DFT results

Calculations on Zn6Pt3Ba2 (P-62m) with HISS yield a computed band gap of 0.00 eV. With BLYP, we obtain for CsSnSb (C2/m) a density of states within about 0.2 eV of the Fermi level of 0.140 states/eV per atom. Calculations on the (11-20) surface of Ta2RuNiSi2 (R3m) (4.1 Å film) with r²SCAN yield an electron affinity of 4.26 eV. With HISS, we obtain for the CdCsAs(1 0 0) surface (P4/nmm) (9.2 Å film) an electron affinity of 2.18 eV.